DFT results

When BiScO3 in Pcca is calculated with DFT-r2SCAN, the average Bader charge of Bi is 1.90 e, the average Bader charge of Sc is 2.06 e and the average Bader charge of O is -1.32 e. When Ca3Pd4Bi2 in C2/m is calculated with DFT-r2SCAN, the average Bader charge of Ca is 1.41 e, the average Bader charge of Pd is -0.84 e and the average Bader charge of Bi is -0.44 e. We ran r²SCAN+rVV10 on C19H11NO2 in Pc and found that its average Bader charge of C is 0.15 e, its average Bader charge of H is 0.07 e, its average Bader charge of O is -1.15 e and its average Bader charge of N is -1.27 e. When Fe3CoAs8 in P2/m is calculated with DFT-r2SCAN, the average Bader charge of Fe is 0.34 e, the average Bader charge of Co is 0.21 e and the average Bader charge of As is -0.15 e. When NbPd12In3 in P4/mmm is calculated with DFT-r2SCAN, the average Bader charge of Nb is 1.55 e, the average Bader charge of Pd is -0.34 e and the average Bader charge of In is 0.83 e. We ran DFT-r2SCAN on RbIrCdIn2 in P4/mmm and found that its average Bader charge of Rb is 0.72 e, its average Bader charge of Ir is -1.38 e, its average Bader charge of Cd is 0.12 e and its average Bader charge of In is 0.27 e. We ran DFT-r2SCAN on NaSn2(AsO4)3 in R-3c and found that its average Bader charge of Na is 0.91 e, its average Bader charge of Sn is 2.75 e, its average Bader charge of As is 2.93 e and its average Bader charge of O is -1.27 e. We ran DFT-r2SCAN on UOs2Si2 in I4/mmm and found that its average Bader charge of U is 1.69 e, its average Bader charge of Os is -1.47 e and its average Bader charge of Si is 0.63 e. When Ba8RhZn2 in C2/m is calculated with r²SCAN+rVV10, the average Bader charge of Ba is 0.57 e, the average Bader charge of Rh is -1.85 e and the average Bader charge of Zn is -1.36 e. We ran r²SCAN+rVV10 on alpha-Hg2MoO4 and found that its average Bader charge of Hg is 0.65 e, its average Bader charge of Mo is 2.79 e and its average Bader charge of O is -1.02 e. When Gd5Sb3 in P63/mcm is calculated with r²SCAN+rVV10, the average Bader charge of Gd is 1.12 e and the average Bader charge of Sb is -1.87 e. When Y2ScIn9 in P4/mmm is calculated with DFT-r2SCAN, the average Bader charge of Y is 1.46 e, the average Bader charge of Sc is 1.38 e and the average Bader charge of In is -0.48 e. When Hf6CoZn2 in P-62m is calculated with DFT-r2SCAN, the average Bader charge of Hf is 0.82 e, the average Bader charge of Co is -2.12 e and the average Bader charge of Zn is -1.39 e. We ran r²SCAN+rVV10 on La6P2TeS3 in C2/m and found that its average Bader charge of La is 1.61 e, its average Bader charge of P is -1.86 e, its average Bader charge of Te is -1.35 e and its average Bader charge of S is -1.52 e. When Sc4Cu2AgGa in R-3m is calculated with DFT-r2SCAN, the average Bader charge of Sc is 1.50 e, the average Bader charge of Cu is -1.36 e, the average Bader charge of Ag is -1.63 e and the average Bader charge of Ga is -1.65 e. When BaGdAgSe2S in Cmcm is calculated with r²SCAN+rVV10, the average Bader charge of Ag is 0.18 e, the average Bader charge of Ba is 1.47 e, the average Bader charge of Gd is 1.87 e, the average Bader charge of Se is -1.17 e and the average Bader charge of S is -1.18 e. When NpAm6O12 in R-3 is calculated with r²SCAN+U, the average Bader charge of Np is 2.63 e, the average Bader charge of Am is 2.12 e and the average Bader charge of O is -1.28 e. We ran r²SCAN+rVV10 on KAg2AmTe4 in I4mm and found that its average Bader charge of K is 0.79 e, its average Bader charge of Ag is 0.09 e, its average Bader charge of Am is 1.34 e and its average Bader charge of Te is -0.58 e. When MnAg3Au6 in P-1 is calculated with DFT-r2SCAN, the average Bader charge of Mn is 1.03 e, the average Bader charge of Ag is 0.21 e and the average Bader charge of Au is -0.28 e. We ran r²SCAN+rVV10 on K3NaAg2Sb2 in Pm and found that its average Bader charge of K is 0.74 e, its average Bader charge of Na is 0.81 e, its average Bader charge of Ag is -0.34 e and its average Bader charge of Sb is -1.18 e. We ran r²SCAN+rVV10 on AlPS4 in P21/c and found that its average Bader charge of Al is 2.34 e, its average Bader charge of P is 1.49 e and its average Bader charge of S is -0.96 e. When CsW3Br3Cl4 in P-31c is calculated with r²SCAN+U+rVV10, the average Bader charge of Cs is 0.88 e, the average Bader charge of W is 1.13 e, the average Bader charge of Br is -0.64 e and the average Bader charge of Cl is -0.58 e. When La2MgPd3Si4 in P-4m2 is calculated with DFT-r2SCAN, the average Bader charge of La is 1.56 e, the average Bader charge of Mg is 1.56 e, the average Bader charge of Pd is -1.14 e and the average Bader charge of Si is -0.31 e. We ran DFT-r2SCAN on Ba2Sr3Zn2 in Cmmm and found that its average Bader charge of Ba is 0.74 e, its average Bader charge of Sr is 0.65 e and its average Bader charge of Zn is -1.71 e. When Sc2HfAl6 in P6/mmm is calculated with DFT-r2SCAN, the average Bader charge of Sc is 1.33 e, the average Bader charge of Hf is 1.01 e and the average Bader charge of Al is -0.61 e. When V2AuSn in I4/mmm is calculated with DFT-r2SCAN, the average Bader charge of V is 0.83 e, the average Bader charge of Au is -1.43 e and the average Bader charge of Sn is -0.23 e. We ran DFT-r2SCAN on NaBaAsF6 in P312 and found that its average Bader charge of Na is 0.90 e, its average Bader charge of Ba is 1.76 e, its average Bader charge of As is 2.03 e and its average Bader charge of F is -0.78 e. We ran DFT-r2SCAN on Sc3NiRu2Ga3 in P-62m and found that its average Bader charge of Sc is 1.53 e, its average Bader charge of Ni is -0.92 e, its average Bader charge of Ru is -1.56 e and its average Bader charge of Ga is -0.18 e. When ZrVIr in Imma is calculated with DFT-r2SCAN, the average Bader charge of Zr is 1.53 e, the average Bader charge of V is 0.54 e and the average Bader charge of Ir is -2.07 e. We ran r²SCAN+rVV10 on telluronevskite (Bi3TeSe2) and found that its average Bader charge of Bi is 0.68 e, its average Bader charge of Te is -0.44 e and its average Bader charge of Se is -0.80 e. We ran r²SCAN+rVV10 on NiC6N2H4Br2 in Pmc21 and found that its average Bader charge of Ni is 1.10 e, its average Bader charge of C is 0.36 e, its average Bader charge of N is -1.32 e, its average Bader charge of H is 0.12 e and its average Bader charge of Br is -0.57 e. When MgCrF5 in P212121 is calculated with r²SCAN+U, the average Bader charge of Mg is 1.80 e, the average Bader charge of Cr is 2.08 e and the average Bader charge of F is -0.78 e.